r2SCAN predicts that tetragonal Ca₄Fe₂Al₂O₁₁ (#87) has a ΔE_f of -2.72 eV/atom.